CuIn4 (space group P4/nbm)
functional: SG4
remark: doubtful: it includes the strain energy of another functional's geometry
E_f: 0.02 eV atom⁻¹

Ta3MoSi2 (space group Fmm2)
functional: HSE06 hybrid DFT
remark: doubtful: it includes the strain energy of another functional's geometry
E_f: -0.57 eV atom⁻¹